Simulation summary

crystal  space group  case  method  result  experiment
Mn<sub>2</sub>As (dimanganese arsenide)  P4/nmm, No. 129  uniaxially strained by -2.4% along [110]  LDA  magnetization M 1.65 μB/atom  -
Rh2O3(II)-type indium sesquioxide  -  -  HSE06@PBE  computed VBM–CBM gap 2.16 eV  In2O3 (bixbyite, Ia-3): band gap 2.9 eV (direct)
Sb<sub>2</sub>S<sub>3</sub> (antimony(III) sulfide)  R-3m, No. 166  +0.75% (0001) biaxial strain  HSE06  computed VBM–CBM gap 0.54 eV  unstrained Sb2S3 (Pnma): band gap 1.62 eV
K<sub>4</sub>HgCS  R3m, No. 160  +1% (0001) biaxial strain  HSE06  computed lowest direct bandgap 0.987 eV  -